- bare Cu(111) against SiOCH (modelled by methylated amorphous SiO₂ with 2.8 Si-CH₃ and 1.4 OH per nm²), initial uptake of dichlorobis(cyclopentadienyl)hafnium with no inhibitor, precursor gas at 10 Pa: transition-state theory on r2SCAN+rVV10 (no better than guessing on published processes) (remark: this method missed its lab check on sticking probabilities; first steps on ideal surfaces, not a film's selectivity; one patch of a glass that a learned potential made; the limits are for a further step that takes 1 s or no time; the slab may have a lower form; this approach missed its lab check on selectivity; uptake on Cu(111) may be too high) lower bound on log10 of the ratio of uptake rates, Cu(111) to SiOCH, at 150 °C 0.7, lower bound on log10 of the ratio of uptake rates, Cu(111) to SiOCH, at 250 °C -0.9, lower bound on log10 of the ratio of uptake rates, Cu(111) to SiOCH, at 350 °C -0.6, upper bound for the uptake rate on Cu(111) relative to that on SiOCH, as log10, at 150 °C 3.9, upper bound for the uptake rate on Cu(111) relative to that on SiOCH, as log10, at 250 °C 4.4, upper bound for the uptake rate on Cu(111) relative to that on SiOCH, as log10, at 350 °C 4.5